Calculated properties

With LAK on r2SCAN geometries, we obtain for GaAlAs2:Se (P-4m2, [Se] = 3.4×10²⁰ cm⁻³, 1.56% of As sites) (long-range-ordered alloy, regularly spaced neutral dopants, constrained to the pristine r2SCAN cell, no SO coupling) (remark: the same calculation in HSE06 missed its lab check; the sampled k-points may miss some valleys) a blue shift of the absorption edge of the undoped host at the same electron concentration in jellium of 0.182 eV, a m*_opt (undoped host + jellium, same electron concentration) of 0.311 m₀ and an unscreened plasma frequency of the undoped host with the same number of electrons in a jellium background of 1.23 eV.
Calculations on GaAlAs2:Be (P-4m2, [Be] = 6.8×10²⁰ cm⁻³, 6.25% of Al sites) (long-range-ordered alloy, regularly spaced neutral dopants, constrained to the pristine r2SCAN cell, no SO coupling) with LAK on r2SCAN geometries (remark: the same calculation in HSE06 missed its lab check) yield a shift of the absorption onset to higher energy on adding as many holes to the rigid bands of the undoped host of 0.220 eV, an optical mass m_opt of the pristine host in the rigid-band approximation (RBA) at equivalent hole doping of 0.498 m₀ and an unscreened ħω_p (undoped host, rigid bands, same hole concentration) of 1.38 eV.
With r²SCAN, we obtain for GaSb (space group F-43m) doped with Be to 1.1×10²¹ cm⁻³ (6.25% substitution of Ga) (periodic doping, neutral charge state, lattice vectors held at pristine r2SCAN+rVV10 values, SOC off) (remark: the same calculation in HSE06 missed its lab check) an increase in the optical gap ΔEg,opt of 0.789 eV, an optical m* for p-type carriers of 0.353 m₀ and an unscreened plasma energy ħω_p of 2.07 eV.
Calculations on F-43m CdTe containing 4.5×10²⁰ cm⁻³ of Na_Cd defects (3.12% of Cd sites) (periodic doping, neutral charge state, lattice vectors held at pristine r2SCAN+rVV10 values, SOC off) with LAK on r2SCAN geometries (remark: the same calculation in HSE06 missed its lab check) yield a shift of the absorption onset to higher energy on adding as many holes to the rigid bands of the undoped host of 0.250 eV, an optical mass m_opt of the pristine host in the rigid-band approximation (RBA) at equivalent hole doping of 0.619 m₀ and an unscreened ħω_p (undoped host, rigid bands, same hole concentration) of 1.00 eV.
With LAK on r2SCAN geometries, we obtain for MgZnO2 (Pmc21) with Ga on 6.25% of the Mg sites (1.3×10²¹ cm⁻³) (ordered alloy, periodic array of neutral dopants, at the undoped r2SCAN lattice, no spin-orbit coupling) (remark: the same calculation in HSE06 missed its lab check) a Burstein–Moss shift ΔEBM (undoped host, rigid bands, same electron concentration) of 1.094 eV, an optical effective mass of the undoped host in the rigid-band approximation at the same electron concentration of 0.505 m₀ and a rigid-band unscreened plasma energy of the pristine host at equal electron density of 1.90 eV.